DFT results

formula  symmetry  case  functional  density of states within about 0.2 eV of the Fermi level [states/eV per atom]  spin polarisation near the Fermi level [%]  largest spin moment on one atom [μB]
NiCu  I4₁/amd  (0 0 1) slab, 8.7 Å film  r²SCAN  0.932  -74.88  0.731